DFT results

Compound; Space group; Case; Theory; Remark; Result
LaYIn₂S₆; Pmn2₁, No. 31; -; mBEEF; -; directionally averaged hole effective mass (harmonic mean) 0.714 mₑ
copper aluminum sulfide; Pm, No. 6; P = 0.5 GPa; r2SCAN+D3(BJ); -; wavenumber of the lowest-lying optical phonon at the Brillouin zone centre (negative if imaginary) 93.00 cm^-1
CN₂OS₂; P2₁2₁2₁, No. 19; P = 1 GPa; r2SCAN+D3(BJ); -; cell volume per atom 16 Å3/atom
niobium diboride; I4₁/amd, No. 141; -; DFT-LDA; -; DOS near EF (about ±0.2 eV) 0.335 states/eV per atom
Ir2PtNi; I-4m2; -; HSEsol; without LO-TO splitting; highest Γ-point phonon frequency 244 cm^-1
antiperovskite Mg₃NSb; -; -; DFT (PBEsol); -; "wavenumber of the lowest-lying optical phonon at the Brillouin zone centre (negative if imaginary) 151.7 cm^-1; birefringence (ne − no) 0.000"
TaMn4Rh; F-43m; -; DFT (PBEsol); -; formation energy -0.2 eV atom⁻¹
HgHfCl₆; R-3, No. 148; -; SevenNet-0+D3(BJ) (machine-learned potential); -; cell volume per atom 25 Å3/atom